Calculated properties

- ordered Ga0.5Al0.5N (P4/mmm, No. 123), +1.2% isotropic strain within the (001) plane: HSE06@PBE calculated band gap 2.28 eV
- ordered GaSb0.5P0.5 (P-4m2, No. 115): PBEsol bulk modulus 65 GPa
- AlCuTi2 (P4/mmm, No. 123): PBE (remark: doubtful) mean Fermi velocity 2.454 10⁵ m/s
- AgInLi2 (F-43m, No. 216): PBEsol bulk modulus 53 GPa
- AgCu2Ge (Fm-3m, No. 225): PBEsol formation energy 0.08 eV per atom
- CNNaO (R3m, No. 160), -0.75% isotropic strain within the (0001) plane: r2SCAN calculated band gap 5.01 eV
- AlCTiW (P-6m2, No. 187): PET-OMAD-S (machine-learned potential) shear modulus (Hill average) 110.7 GPa, Young's modulus (Hill average) 272.7 GPa, elastic constant C11 302.4 GPa, elastic constant C12 99.67 GPa, elastic constant C13 103.5 GPa, elastic constant C33 304.7 GPa
- TiWAl6 (P4/mmm): SevenNet-l3i5 (machine-learned potential) (remark: without LO-TO splitting) highest zone-center phonon frequency 351 cm⁻¹